{"formula": "P-4m2 phase of GaAlAs2 with sulfur substituted for 1.56% of its arsenic atoms (3.4×10²⁰ dopants per cm³)", "case": "ordered alloy, neutral dopants in a periodic supercell, undoped r2SCAN lattice parameters, without SOC", "xc": "TASK on r2SCAN geometries", "remark": "not checked against measurements; the sampled k-points may miss some valleys", "εF − εc for the undoped host with a jellium background at matched electron concentration [eV]": 0.367}
{"formula": "rutile GeO2 (P42/mnm) with a 2.08% H fraction on the O sublattice (1.5×10²¹ cm⁻³)", "case": "neutral dopants on a regular lattice, r2SCAN cell of the dopant-free crystal, SOC off", "xc": "HSE06 on r2SCAN geometries", "remark": "not checked against measurements", "penetration of the Fermi level into the rigid conduction band of the undoped host filled with as many electrons [eV]": 1.302, "g(EF) of the undoped host in the rigid-band model at equal electron concentration [per eV per cm³]": 2.2e+21}
{"formula": "GaAlAs2 (P-4m2) with Te on 3.12% of the As sites (6.8×10²⁰ cm⁻³)", "case": "ordered alloy, periodic array of neutral dopants, at the undoped r2SCAN lattice, no spin-orbit coupling", "xc": "r2SCAN", "remark": "not checked against measurements; the sampled k-points may miss some valleys", "height of the Fermi level above the conduction band bottom [eV]": 0.420}
{"formula": "F-43m BAs with [Si_B] = 1.1×10²¹ cm⁻³ (3.12% of B sites)", "case": "neutral dopants on a regular lattice, r2SCAN cell of the dopant-free crystal, SOC off", "xc": "HSE06 on r2SCAN geometries", "remark": "not checked against measurements", "penetration of the Fermi level into the rigid conduction band of the undoped host filled with as many electrons [eV]": 0.307, "g(EF) of the undoped host in the rigid-band model at equal electron concentration [per eV per cm³]": 6.7e+21}
{"formula": "R3m-structured InGaZnO4 with 4.9×10²⁰ Ti atoms per cubic centimeter in place of 4% of its In atoms", "case": "crystalline, Ga and Zn in distinct layers, ordered neutral dopants, lattice constants fixed at pristine r2SCAN values, SOC neglected", "xc": "TASK on r2SCAN geometries", "remark": "not checked against measurements; the band is ill-defined, so it's taken as rigid; dopant states pin the Fermi level, so the carrier count is an estimate", "height of the Fermi level above the conduction band bottom [eV]": 0.646}
{"formula": "Zn2SnO4 (P4122) with W on 6.25% of the Zn sites (1.5×10²¹ cm⁻³)", "case": "periodic array of neutral dopants, site beside 6 O, at the undoped r2SCAN lattice, site symmetry 2, no spin-orbit coupling", "xc": "r2SCAN", "remark": "not checked against measurements", "εF − εc for the undoped host with a jellium background at matched electron concentration [eV]": 1.388}
{"formula": "Ti-substituted beta-Ga2O3 (C2/m, Ga-site fraction 1.67%, dopant concentration 6.3×10²⁰ cm⁻³)", "case": "periodic neutral impurity centers, 6 O in the first coordination shell, pristine r2SCAN lattice vectors, non-SOC calculation", "xc": "LAK on r2SCAN geometries", "remark": "not checked against measurements; dopant states pin the Fermi level, so the carrier count is an estimate", "height of the Fermi level above the conduction band bottom [eV]": 0.161}
{"formula": "F-43m AlP containing 3.8×10²⁰ cm⁻³ of Te_P defects (1.56% of P sites)", "case": "neutral dopants on a regular lattice, r2SCAN cell of the dopant-free crystal, SOC off", "xc": "TASK on r2SCAN geometries", "remark": "not checked against measurements", "εF − εc for the undoped host with a jellium background at matched electron concentration [eV]": 0.247}
{"formula": "cubic ZnS:Cl (F-43m) with Cl_S on 3.12% of S sites, 8.0×10²⁰ cm⁻³", "case": "neutral dopants on a regular lattice, r2SCAN cell of the dopant-free crystal, SOC off", "xc": "LAK on r2SCAN geometries", "remark": "not checked against measurements; the sampled k-points may miss some valleys", "height of the Fermi level above the conduction band bottom [eV]": 0.893}
{"formula": "AlAs (F-43m) with Te on 3.12% of the As sites (6.8×10²⁰ cm⁻³)", "case": "periodic array of neutral dopants, at the undoped r2SCAN lattice, no spin-orbit coupling", "xc": "TASK on r2SCAN geometries", "remark": "not checked against measurements", "penetration of the Fermi level into the rigid conduction band of the undoped host filled with as many electrons [eV]": 0.351, "g(EF) of the undoped host in the rigid-band model at equal electron concentration [per eV per cm³]": 3.3e+21}
{"formula": "wurtzite CdSe (P63mc) with Cl on 6.25% of the Se sites (1.1×10²¹ cm⁻³)", "case": "periodic array of neutral dopants, at the undoped r2SCAN+rVV10 lattice, no spin-orbit coupling", "xc": "r2SCAN", "remark": "not checked against measurements", "εF − εc for the undoped host with a jellium background at matched electron concentration [eV]": 1.508}
{"formula": "P-doped Si3Ge (P-4m2, 1.04% of Si sites substituted, 3.8×10²⁰ cm⁻³)", "case": "ordered-alloy host, neutral dopant superlattice, 4 Si nearest neighbors, lattice fixed at the undoped r2SCAN value, -42m site, without SOC", "xc": "r2SCAN", "remark": "not checked against measurements; another form is close in energy, and other methods may prefer it", "penetration of the Fermi level into the rigid conduction band of the undoped host filled with as many electrons [eV]": 0.299, "g(EF) of the undoped host in the rigid-band model at equal electron concentration [per eV per cm³]": 3.1e+21}
{"formula": "substitutionally Hf-doped Zn2SnO4 (P4122) (6.25% of Zn sites, 1.5×10²¹ cm⁻³)", "case": "charge-neutral periodic doping, site bonded to 6 oxygen atoms, cell fixed to the undoped r2SCAN lattice, dopant site symmetry 2, no spin-orbit interaction", "xc": "r2SCAN", "remark": "not checked against measurements; another form is close in energy, and other methods may prefer it", "εF − εc for the undoped host with a jellium background at matched electron concentration [eV]": 1.934}
{"formula": "crystalline InGaZnO4 (R3m) at a substitutional B doping level of 1.4×10²¹/cm³ (Zn-site fraction 11.1%)", "case": "gallium and zinc occupying different crystal layers, neutral dopant superlattice, r2SCAN cell parameters of the undoped host, site symmetry m (Cs), SOC excluded", "xc": "HSE06 on r2SCAN geometries", "remark": "not checked against measurements; another form is close in energy, and other methods may prefer it", "penetration of the Fermi level into the rigid conduction band of the undoped host filled with as many electrons [eV]": 1.329, "g(EF) of the undoped host in the rigid-band model at equal electron concentration [per eV per cm³]": 2e+21}
{"formula": "selenium-doped 3C-SiC (F-43m) with [Se_C] = 7.6×10²⁰ cm⁻³ (1.56% of that sublattice)", "case": "neutral dopants on a regular lattice, r2SCAN cell of the dopant-free crystal, SOC off", "xc": "HSE06 on r2SCAN geometries", "remark": "not checked against measurements", "penetration of the Fermi level into the rigid conduction band of the undoped host filled with as many electrons [eV]": 0.658, "g(EF) of the undoped host in the rigid-band model at equal electron concentration [per eV per cm³]": 3.9e+21}
{"formula": "BP (F-43m) with Se on 1.56% of the P sites (6.7×10²⁰ cm⁻³)", "case": "periodic array of neutral dopants, at the undoped r2SCAN lattice, no spin-orbit coupling", "xc": "r2SCAN", "remark": "not checked against measurements", "εF − εc for the undoped host with a jellium background at matched electron concentration [eV]": 0.193}
{"formula": "bromine-doped In2O3 (Ia-3) containing 9.5×10²⁰ cm⁻³ of substitutional Br_O (2.08% of that sublattice)", "case": "neutral dopants on a regular lattice, r2SCAN cell of the dopant-free crystal, SOC off", "xc": "TASK on r2SCAN geometries", "remark": "not checked against measurements", "height of the Fermi level above the conduction band bottom [eV]": 1.109}
{"formula": "wurtzite CdS (P63mc) with Ga on 1.39% of the Cd sites (2.8×10²⁰ cm⁻³)", "case": "periodic array of neutral dopants, at the undoped r2SCAN+rVV10 lattice, no spin-orbit coupling", "xc": "TASK on r2SCAN geometries", "remark": "not checked against measurements", "εF − εc for the undoped host with a jellium background at matched electron concentration [eV]": 0.574}
{"formula": "MgZnO2(Pmc21):Cl_O 3.12%, 1.3×10²¹ cm⁻³", "case": "ordered alloy, periodic array of neutral dopants, site beside 2 Mg and 2 Zn, at the undoped r2SCAN lattice, site symmetry m, no spin-orbit coupling", "xc": "LAK on r2SCAN geometries", "remark": "not checked against measurements; another form is close in energy, and other methods may prefer it", "penetration of the Fermi level into the rigid conduction band of the undoped host filled with as many electrons [eV]": 1.084, "g(EF) of the undoped host in the rigid-band model at equal electron concentration [per eV per cm³]": 2.3e+21}
{"formula": "MgZnO2 (Pmc21) with Ta on 6.25% of the Mg sites (1.3×10²¹ cm⁻³)", "case": "ordered alloy, periodic array of neutral dopants, at the undoped r2SCAN lattice, site symmetry 1, no spin-orbit coupling", "xc": "TASK on r2SCAN geometries", "remark": "not checked against measurements; another form is close in energy, and other methods may prefer it", "εF − εc for the undoped host with a jellium background at matched electron concentration [eV]": 1.032}